Calculated properties

r2SCAN+SOC gives Pd7In (I4/mmm) a formation energy per atom of -0.26 eV atom⁻¹.

PBEsol predicts that Ti6PdAg intermetallic (Pm-3, #200) has a density of states within about 0.2 eV of the Fermi energy of 1.254 states/eV per atom, an arithmetic mean of the Voigt and Reuss shear moduli of 51.48 GPa, a Hill-averaged Young's modulus of 137.7 GPa, a second-order elastic constant C11 of 239.1 GPa, a second-order elastic constant C12 of 92.61 GPa and a second-order elastic constant C44 of 40.53 GPa.

LDA gives strontium zinc oxide (Sr2ZnO3) (Immm, #71) an average volume per atom of 14.2 Å^3/atom.

M11 predicts that cesium iridium selenide (CsIrSe2) (R3m, #160) has a calculated Eg of 6.40 eV.

PBEsol gives Ga2InSb2As (Imm2, #44) a bulk modulus B0 of 53 GPa.

SevenNet-l3i5 (machine-learned potential) predicts that LuAl intermetallic (Pm-3m, #221) (+1.6% [001] uniaxial strain) has an E(ε) − E(0) of 0.098 meV/atom and a uniaxial stress (tension positive) of 0.065 GPa.

HISS gives Pt6AuBi (Fm-3m) a calculated Eg of 0.00 eV.

PBEsol predicts that MnSr2TeO6 (Fm-3m, #225) (remark: not the ground state) has an arithmetic mean of the Voigt and Reuss shear moduli of 60.50 GPa, a Hill-averaged Young's modulus of 158.7 GPa, a second-order elastic constant C11 of 201.4 GPa, a second-order elastic constant C12 of 109.9 GPa, a second-order elastic constant C44 of 72.93 GPa and a max. atomic spin moment ms of 3.991 μ_B.

r2SCAN+rVV10 predicts that Rb4HIBr2 (P2/m, #10) has an average volume per atom of 40.3 Å^3/atom.

PBEsol gives Pd10ZnIn (C2/m) (remark: without LO-TO splitting) a highest Γ-point phonon frequency of 227 1/cm.

MACE-MPA-0+D3(BJ) (machine-learned potential) predicts that Cd3Zn4Se7 (R3m) (-1% biaxial strain in the (0001) plane) (remark: without LO-TO splitting) has a highest Γ-point phonon frequency of 233 1/cm.

PBEsol predicts that Y2Fe4SnSi3 (Amm2) (remark: doubtful: it relaxed to a cell whose proportions differ from the given one's by over 8%) has a net magnetic moment μ of 0.13 μB/atom.

HSE06 gives zirconium nickel oxide (Zr3NiO) (Cmcm, #63) a wavenumber of the lowest-lying optical phonon at the Brillouin zone centre (negative if imaginary) of 86.22 1/cm.

PET-MAD-S 1.6 (machine-learned potential) gives AgAl3 intermetallic (P21/m, #11) a formation energy per atom of -0.02 eV atom⁻¹.

rev-vdW-DF2 gives GeSiO4 (P21/c, #14) (remark: doubtful: it includes the strain energy of another functional's geometry) a formation energy per atom of -2.32 eV atom⁻¹.

r2SCAN gives titanium indium nitride (Ti2In2N) (R-3m, #166) a density of states within about 0.2 eV of the Fermi energy of 0.537 states/eV per atom.

r2SCAN+rVV10 predicts that eta-Ti3N2 has an average volume per atom of 11.1 Å^3/atom.

r2SCAN gives TiCr5 intermetallic (C2/m, #12) an average volume per atom of 12.0 Å^3/atom.

PBEsol gives CsIF6 (R-3m, #166) an arithmetic mean of the Voigt and Reuss shear moduli of 5.34 GPa, a Hill-averaged Young's modulus of 13.91 GPa, a second-order elastic constant C11 of 23.66 GPa, a second-order elastic constant C12 of 9.77 GPa and a second-order elastic constant C13 of 4.89 GPa.

PBEsol predicts that Ir2PtNi intermetallic (I-4m2, #119) (with the lattice vectors of Ir2CoNi) (remark: without LO-TO splitting) has a highest Γ-point phonon frequency of 279 1/cm.

r2SCAN predicts that calcium palladium gallium silicide (CaPdGa2Si) (Imm2, #44) has a density of states within about 0.2 eV of the Fermi energy of 0.282 states/eV per atom, an isotropically averaged Drude plasma energy of 4.974 eV and a ρ0λ averaged over transport directions of 16.72 10⁻¹⁶ Ω m².

DD-PBE0 predicts that beryllium zinc sulfide (BeZn2S3) (R3m, #160) has a calculated Eg of 4.18 eV.

PBEsol predicts that ZrTi3N2S2 (P3m1) has a second-order elastic constant C33 of 351.8 GPa, a second-order elastic constant C44 of 152.0 GPa, a polycrystalline Poisson's ratio ν (Hill average) of 0.237, an isotropic aggregate VP of 8.166 km s⁻¹, a polycrystalline shear wave velocity of 4.794 km s⁻¹ and a Debye temperature from elastic wave velocities of 682.2 K.

N12 predicts that B3GaN4 (P3m1, #156) has an average volume per atom of 7.0 Å^3/atom.

r2SCAN predicts that RbZn2BO3Br2 (R32) has a wavenumber of the lowest-lying optical phonon at the Brillouin zone centre (negative if imaginary) of 31.91 1/cm, an average high-frequency dielectric constant of 2.545 and a zero-frequency electronic refractive index (directional average) of 1.595.

MS2 gives Ba3Ca (Fm-3m) a formation energy per atom of 0.02 eV atom⁻¹.

PBEsol gives Au2In3 intermetallic (P-3m1, #164) a density of states within about 0.2 eV of the Fermi energy of 0.367 states/eV per atom, an isotropically averaged Drude plasma energy of 7.387 eV, a Drude ħω_p (ab-plane component) of 7.510 eV, an intraband plasma frequency ωp (E ∥ c) of 7.134 eV, a ρ0λ averaged over transport directions of 10.91 10⁻¹⁶ Ω m² and a basal-plane ρλ of 10.59 10⁻¹⁶ Ω m².

PBEsol predicts that tungsten nitride (WN2) (Fd-3m, #227) (ε_biax = +1.2% in the (001) plane) (remark: without LO-TO splitting) has a highest Γ-point phonon frequency of 1220 1/cm.

PBEsol gives zirconium vanadium nitride (Zr2VN3) (Amm2, #38) (with the lattice vectors of Nb2VN3) a density of states within about 0.2 eV of the Fermi energy of 0.489 states/eV per atom, an isotropically averaged Drude plasma energy of 3.599 eV and a ρ0λ averaged over transport directions of 13.47 10⁻¹⁶ Ω m².

LAK gives CdCu2GeSe2Te2 (Fmm2, #42) (remark: doubtful: it includes the strain energy of another functional's geometry) a formation energy per atom of -0.33 eV atom⁻¹.

PBEsol gives Sr2Ru2NiIrAs4 (C222) (-2.4% biaxial strain in the (010) plane) (remark: without LO-TO splitting) a highest Γ-point phonon frequency of 295 1/cm.

r2SCAN predicts that calcium beryllium copper arsenide (Ca3Be2Cu2As4) (P-3m1, #164) (remark: without LO-TO splitting) has a highest Γ-point phonon frequency of 483 1/cm.